First-principles data

olivine-type lithium magnesium phosphate, free holes | HSE06 + SOC | thermoelectric power (TEP) at 900 K with doping of 1e+18 per cubic centimetre: 806 μV/K | thermoelectric power (TEP) at 900 K with doping of 1e+19 per cubic centimetre: 607 μV/K | thermoelectric power (TEP) at 900 K with doping of 1e+20 per cubic centimetre: 410 μV/K | thermoelectric power (TEP) at 900 K with doping of 1e+21 per cubic centimetre: 219 μV/K
SrBiO3 in R3, electrons | r2SCAN + SOC | thermoelectric power (TEP) at 900 K with doping of 1e+18 per cubic centimetre: -796 μV/K | thermoelectric power (TEP) at 900 K with doping of 1e+19 per cubic centimetre: -598 μV/K | thermoelectric power (TEP) at 900 K with doping of 1e+20 per cubic centimetre: -399 μV/K | thermoelectric power (TEP) at 900 K with doping of 1e+21 per cubic centimetre: -196 μV/K
K2Na4Be2O5 in P42/mnm, #136, conduction-band electrons | r2SCAN + SOC | thermoelectric power (TEP) at 900 K with doping of 1e+18 per cubic centimetre: -535 μV/K | thermoelectric power (TEP) at 900 K with doping of 1e+19 per cubic centimetre: -338 μV/K | thermoelectric power (TEP) at 900 K with doping of 1e+20 per cubic centimetre: -157 μV/K
Sb2OSe2 in C2/m, #12, free holes | HSE06 + SOC | thermoelectric power (TEP) at 900 K with doping of 1e+18 per cubic centimetre: 719 μV/K | thermoelectric power (TEP) at 900 K with doping of 1e+19 per cubic centimetre: 585 μV/K | thermoelectric power (TEP) at 900 K with doping of 1e+20 per cubic centimetre: 388 μV/K | thermoelectric power (TEP) at 900 K with doping of 1e+21 per cubic centimetre: 192 μV/K
Ba2Cu2HfSe5 in C2/m, #12, free holes | HSE06 + SOC | thermoelectric power (TEP) at 900 K with doping of 1e+18 per cubic centimetre: 86 μV/K | thermoelectric power (TEP) at 900 K with doping of 1e+19 per cubic centimetre: 412 μV/K | thermoelectric power (TEP) at 900 K with doping of 1e+20 per cubic centimetre: 257 μV/K | thermoelectric power (TEP) at 900 K with doping of 1e+21 per cubic centimetre: 115 μV/K
CaAu2GeSe4 in I222, #23, conduction-band electrons | r2SCAN + SOC | thermoelectric power (TEP) at 900 K with doping of 1e+18 per cubic centimetre: -597 μV/K | thermoelectric power (TEP) at 900 K with doping of 1e+19 per cubic centimetre: -406 μV/K | thermoelectric power (TEP) at 900 K with doping of 1e+20 per cubic centimetre: -218 μV/K | thermoelectric power (TEP) at 900 K with doping of 1e+21 per cubic centimetre: -85 μV/K
calcium hexafluoroarsenate in P-4m2, #115, conduction-band electrons | HSE06 + SOC | thermoelectric power (TEP) at 900 K with doping of 1e+18 per cubic centimetre: -606 μV/K | thermoelectric power (TEP) at 900 K with doping of 1e+19 per cubic centimetre: -408 μV/K | thermoelectric power (TEP) at 900 K with doping of 1e+20 per cubic centimetre: -217 μV/K | thermoelectric power (TEP) at 900 K with doping of 1e+21 per cubic centimetre: -67 μV/K
K2LiVO4 in C2/m, #12, conduction-band electrons | r2SCAN + SOC (remark: The electrons are so heavy that they may hop rather than move in bands, which the calculation assumes) | thermoelectric power (TEP) at 900 K with doping of 1e+18 per cubic centimetre: -863 μV/K | thermoelectric power (TEP) at 900 K with doping of 1e+19 per cubic centimetre: -664 μV/K | thermoelectric power (TEP) at 900 K with doping of 1e+20 per cubic centimetre: -466 μV/K | thermoelectric power (TEP) at 900 K with doping of 1e+21 per cubic centimetre: -267 μV/K
Ba3NF3 in P21/m, holes | r2SCAN + SOC (remark: The undoped crystal's own electrons and holes change the coefficient by 10 μV/K or more up to 10¹⁸ per cm³ at 900 K, and the second set's often at heavier doping and lower temperature too. Those values hang on the gap, and on giving electrons and holes the same relaxation time. r2SCAN usually makes a gap too narrow. HSE06 gives these bands a gap of 2.27 eV) | thermoelectric power (TEP) at 900 K with doping of 1e+18 per cubic centimetre: 795 μV/K | thermoelectric power (TEP) at 900 K with doping of 1e+19 per cubic centimetre: 610 μV/K | thermoelectric power (TEP) at 900 K with doping of 1e+20 per cubic centimetre: 412 μV/K | thermoelectric power (TEP) at 900 K with doping of 1e+21 per cubic centimetre: 212 μV/K
Bi2TeS2 in R3m, electrons | r2SCAN + SOC (remark: The undoped crystal's own electrons and holes change the coefficient by 10 μV/K or more up to 10¹⁹ per cm³ at 600 K and up to 10¹⁹ at 900 K, and the second set's often at heavier doping and lower temperature too. Those values hang on the gap, and on giving electrons and holes the same relaxation time. r2SCAN usually makes a gap too narrow. HSE06 gives these bands a gap of 0.31 eV) | thermoelectric power (TEP) at 900 K with doping of 1e+18 per cubic centimetre: -58 μV/K | thermoelectric power (TEP) at 900 K with doping of 1e+19 per cubic centimetre: -110 μV/K | thermoelectric power (TEP) at 900 K with doping of 1e+20 per cubic centimetre: -140 μV/K
Sr3Ag2Sc2O5S2 in I4/mmm, #139, conduction-band electrons | r2SCAN + SOC | thermoelectric power (TEP) at 900 K with doping of 1e+18 per cubic centimetre: -560 μV/K | thermoelectric power (TEP) at 900 K with doping of 1e+19 per cubic centimetre: -362 μV/K | thermoelectric power (TEP) at 900 K with doping of 1e+20 per cubic centimetre: -174 μV/K
Y2SnSe4 in C2/m, #12, free holes | HSE06 + SOC | thermoelectric power (TEP) at 900 K with doping of 1e+18 per cubic centimetre: 566 μV/K | thermoelectric power (TEP) at 900 K with doping of 1e+19 per cubic centimetre: 374 μV/K | thermoelectric power (TEP) at 900 K with doping of 1e+20 per cubic centimetre: 190 μV/K | thermoelectric power (TEP) at 900 K with doping of 1e+21 per cubic centimetre: 70 μV/K
Ca3PN in Pm-3m, electrons | r2SCAN + SOC | thermoelectric power (TEP) at 900 K with doping of 1e+18 per cubic centimetre: -586 μV/K | thermoelectric power (TEP) at 900 K with doping of 1e+19 per cubic centimetre: -395 μV/K | thermoelectric power (TEP) at 900 K with doping of 1e+20 per cubic centimetre: -207 μV/K | thermoelectric power (TEP) at 900 K with doping of 1e+21 per cubic centimetre: -72 μV/K
wurtzite zinc telluride, conduction-band electrons | r2SCAN + SOC | thermoelectric power (TEP) at 900 K with doping of 1e+18 per cubic centimetre: -535 μV/K | thermoelectric power (TEP) at 900 K with doping of 1e+19 per cubic centimetre: -352 μV/K | thermoelectric power (TEP) at 900 K with doping of 1e+20 per cubic centimetre: -223 μV/K | thermoelectric power (TEP) at 900 K with doping of 1e+21 per cubic centimetre: -132 μV/K
LiSrTa2O6(OH) in Ama2, #40, conduction-band electrons | HSE06 + SOC | thermoelectric power (TEP) at 900 K with doping of 1e+18 per cubic centimetre: -576 μV/K | thermoelectric power (TEP) at 900 K with doping of 1e+19 per cubic centimetre: -378 μV/K | thermoelectric power (TEP) at 900 K with doping of 1e+20 per cubic centimetre: -183 μV/K
full-Heusler Ru2TiSn, conduction-band electrons | HSE06 + SOC | thermoelectric power (TEP) at 900 K with doping of 1e+18 per cubic centimetre: 232 μV/K | thermoelectric power (TEP) at 900 K with doping of 1e+19 per cubic centimetre: -91 μV/K | thermoelectric power (TEP) at 900 K with doping of 1e+20 per cubic centimetre: -426 μV/K | thermoelectric power (TEP) at 900 K with doping of 1e+21 per cubic centimetre: -244 μV/K
dicopper tin trisulfide in Cc, #9, conduction-band electrons | r2SCAN + SOC (remark: The undoped crystal's own electrons and holes change the coefficient by 10 μV/K or more up to 10¹⁸ per cm³ at 300 K, up to 10¹⁹ at 600 K and up to 10²⁰ at 900 K, and the second set's often at heavier doping and lower temperature too. Those values hang on the gap, and on giving electrons and holes the same relaxation time. r2SCAN usually makes a gap too narrow. HSE06 gives these bands a gap of 0.57 eV) | thermoelectric power (TEP) at 900 K with doping of 1e+18 per cubic centimetre: -24 μV/K | thermoelectric power (TEP) at 900 K with doping of 1e+19 per cubic centimetre: -39 μV/K | thermoelectric power (TEP) at 900 K with doping of 1e+20 per cubic centimetre: -120 μV/K
Ag2IF·H2O in P21, #4, conduction-band electrons | r2SCAN + SOC | thermoelectric power (TEP) at 900 K with doping of 1e+18 per cubic centimetre: -478 μV/K | thermoelectric power (TEP) at 900 K with doping of 1e+19 per cubic centimetre: -284 μV/K | thermoelectric power (TEP) at 900 K with doping of 1e+20 per cubic centimetre: -117 μV/K
Mg7SiN6 in Ibam, #72, conduction-band electrons | HSE06 + SOC | thermoelectric power (TEP) at 900 K with doping of 1e+18 per cubic centimetre: -476 μV/K | thermoelectric power (TEP) at 900 K with doping of 1e+19 per cubic centimetre: -282 μV/K | thermoelectric power (TEP) at 900 K with doping of 1e+20 per cubic centimetre: -115 μV/K
LaBi5O9 in Cm, #8, conduction-band electrons | HSE06 + SOC | thermoelectric power (TEP) at 900 K with doping of 1e+18 per cubic centimetre: -674 μV/K | thermoelectric power (TEP) at 900 K with doping of 1e+19 per cubic centimetre: -475 μV/K | thermoelectric power (TEP) at 900 K with doping of 1e+20 per cubic centimetre: -278 μV/K | thermoelectric power (TEP) at 900 K with doping of 1e+21 per cubic centimetre: -100 μV/K
CaIn2 in P63/mmc, #194, free holes | HSE06 + SOC | thermoelectric power (TEP) at 900 K with doping of 1e+18 per cubic centimetre: -33 μV/K | thermoelectric power (TEP) at 900 K with doping of 1e+19 per cubic centimetre: -33 μV/K | thermoelectric power (TEP) at 900 K with doping of 1e+20 per cubic centimetre: -30 μV/K | thermoelectric power (TEP) at 900 K with doping of 1e+21 per cubic centimetre: 18 μV/K
germanium monoselenide in R-3m, #166, conduction-band electrons | HSE06 + SOC | thermoelectric power (TEP) at 900 K with doping of 1e+18 per cubic centimetre: -97 μV/K | thermoelectric power (TEP) at 900 K with doping of 1e+19 per cubic centimetre: -142 μV/K | thermoelectric power (TEP) at 900 K with doping of 1e+20 per cubic centimetre: -226 μV/K | thermoelectric power (TEP) at 900 K with doping of 1e+21 per cubic centimetre: -103 μV/K
ScAs3S6 in P21/m, #11, free holes | r2SCAN + SOC (remark: The undoped crystal's own electrons and holes change the coefficient by 10 μV/K or more up to 10¹⁸ per cm³ at 600 K and up to 10¹⁹ at 900 K, and the second set's often at heavier doping and lower temperature too. Those values, of which some even have their sign reversed, hang on the gap, and on giving electrons and holes the same relaxation time. r2SCAN usually makes a gap too narrow. HSE06 gives these bands a gap of 1.25 eV) | thermoelectric power (TEP) at 900 K with doping of 1e+18 per cubic centimetre: -83 μV/K | thermoelectric power (TEP) at 900 K with doping of 1e+19 per cubic centimetre: 396 μV/K | thermoelectric power (TEP) at 900 K with doping of 1e+20 per cubic centimetre: 250 μV/K | thermoelectric power (TEP) at 900 K with doping of 1e+21 per cubic centimetre: 50 μV/K
AlAsS3 in C2/m, #12, conduction-band electrons | HSE06 + SOC | thermoelectric power (TEP) at 900 K with doping of 1e+18 per cubic centimetre: -678 μV/K | thermoelectric power (TEP) at 900 K with doping of 1e+19 per cubic centimetre: -479 μV/K | thermoelectric power (TEP) at 900 K with doping of 1e+20 per cubic centimetre: -283 μV/K | thermoelectric power (TEP) at 900 K with doping of 1e+21 per cubic centimetre: -103 μV/K